Within HSE06 on r2SCAN geometries, an O atom (bonded to 1 Ga and 3 Zn at 1.90 to 2.07 Å) in low-density amorphous InGaZnO$_4$ (4.75 g/cm³) (quenched sample no. 6, free of defects) (remark: such values missed their lab check; a learned potential made the glass) is found to have a C_Q (e²qQ/h) of ¹⁷O of -3.31 MHz. An O atom (bonded to 1 In and 2 Ga at 1.87 to 2.02 Å) in amorphous InGaO_x (In/Ga = 1/1) (quenched sample no. 3, free of defects) was studied in r2SCAN with semicore states (remark: such values missed their lab check; a learned potential made the glass), where its C_Q (e²qQ/h) of ¹⁷O equals 5.10 MHz.